When cubic Co1 Ga1 Rh1 Ti1 in #216 is calculated with r2SCAN, the Ga 4s orbital occupancy per atom is 1.2, the mean energy of the filled gallium 4s states measured from the Fermi level is -7.71 eV, the Ga 4p orbital occupancy per atom is 2.6 and the mean energy of the filled gallium 4p states measured from the Fermi level is -3.71 eV.

We ran r2SCAN on orthorhombic ordered Hf0.5Zr1.5Ge in #42 and found that its Ge 4p orbital occupancy per atom is 3.0 and its mean energy of the filled germanium 4p states measured from the Fermi level is -3.00 eV.